crystal & space group & experiment & functional & remark & result \\
\hline
tetragonal Ba4CuZn & #123 & - & PBEsol & - & density of states within about 0.2 eV of the Fermi level 1.113 states/eV per atom \\
tetragonal AgZn2GaSe4 & #121 & - & PET-OMat-S+D3(BJ) (machine-learned potential) & without LO-TO splitting & top optical phonon 248 cm⁻¹ \\
chalcopyrite CdGeAs2 & #122 & band gap 0.53 eV & GAM & - & theoretical band gap 0.0 eV \\
PH2F3 & Cmcm & - & HSE06+D3 & doubtful: two programs disagree under rVV10 & volume 12 Å³ per atom \\